Simulation summary

- orthorhombic Ca3Cu4O7 (Cmmm, #65): r2SCAN linear response spin-wave velocity (linear response) 190.9 km/s
- AgMg2F6 (P42/mnm), transition: Néel: r2SCAN linear response spin-wave velocity (linear response) 18.9 km/s